Calculated properties

| Formula | Case | Functional | Remark | Result |
|---|---|---|---|---|
| H-covered 4H-SiC(0001) with one adatom bound to each topmost Si | etch step (*C)3Si• + CCl4(g) → (*C)3SiCl + CCl3(g) (the dangling bond taking Cl from CCl4), 0.98 nm² supercell | r2SCAN+rVV10 | on the hexagonally stacked one of this polytype's two terraces | change in zero-point energy from isolated reactants to isolated products 0.00 eV |
| α-AlF3(01-12) at its fivefold site | ligand transfer F* + AlCl(CH3)2 → Cl* + AlF(CH3)2, which hands Cl to a top Al atom (originally bonded to 5 F; already with 1 Cl in place of as many F), 1.92 nm² cell | r2SCAN+rVV10 | other bonds change too; the ligand ends on another atom | change in zero-point energy from the separated reactants to the separated products -0.04 eV |
| hydroxylated monoclinic ZrO2(-111), with 4.5 bridging OH per nm² | reaction O-Zr(NMe2)3* + O → O-Zr(NMe2)2(NMeCH2)* + OH (hydrogen abstraction by a radical; following O-H* + Zr(NMe2)4 → O-Zr(NMe2)3* + HNMe2; the grafted Zr is bonded to two O of the surface), 1.33 nm² cell | r2SCAN+rVV10 | - | zero-point vibrational energy (ZPVE) correction to the energy of reaction, from separated reactants to separated products -0.13 eV |
| La2Si2O7 with an amorphous structure | reaction Si-O + H2S → Si-SH + H-O of one molecule with one Si-O bond, at one 1.58 Å bond selected for low product energy, attacked Si coordinated by 4 O, leaving O by 1 Si and 2 La, its other bonds at 103° and 147° to the breaking bond | r2SCAN+rVV10 | a learned potential made the glass; other bonds change too; the molecule falls apart with no barrier; the attacked bond doesn't fully break | zero-point energy correction to the reaction energy (relative to the free gas and the empty glass) 0.14 eV |
| InGaZnO4 with an amorphous structure | reaction In-O + NH3 → In-NH2 + H-O of one molecule with one In-O bond, one representative bond of length 2.19 Å between the attacked In (bound to 6 O) and the departing O (bound to 4 In, at 108°, 112° and 139° to the bond) | r2SCAN+rVV10 | a learned potential made the glass; other bonds change too; the attacked bond doesn't fully break | zero-point energy correction to the reaction energy (relative to the free gas and the empty glass) 0.14 eV |
| Ru(10-10) with 9.8×10¹⁴ cm⁻² F adsorbed on the terrace | etch step *RuO2 + *F → RuO2F(g) (the Ru is an adatom, and takes F from the terrace), surface unit cell of 0.92 nm² | r2SCAN+rVV10 | r2SCAN+rVV10's magnetism here may be an artefact; the open-shell product is less sure | ZPE correction to the reaction energy toward the non-interacting products -0.05 eV |
| amorphous silicon oxycarbide with 9% C and no H (modelled as Si42C10O64) | reaction Si-C + CH3OH → Si-OCH3 + H-C of one molecule with one Si-C bond, at one 1.97 Å bond picked for a low product, with the attacked Si bonded to 3 O and 1 C, and the leaving C to 4 Si at angles of 100°, 110° and 111° to the bond | r2SCAN+rVV10 | the glass is a bond-switching model | zero-point energy correction to the reaction energy (relative to the free gas and the empty glass) 0.08 eV |
| bare Rh(111) facet | reaction Me* → CH2* + H* (ligand's decomposition on a metal; following CH4 → Me* + H), surface cell area 0.99 nm² | r2SCAN+rVV10 | r2SCAN+rVV10's magnetism here may be an artefact; the initial surface has a lower form | zero-point energy correction to the reaction energy -0.19 eV |